Computed values

When a neutral Al vacancy in GaAlBi2 (P3m1) (36-atom cell, from the pure elements) is calculated with PET-OMat-S (machine-learned potential), the formation energy is 0.91 eV.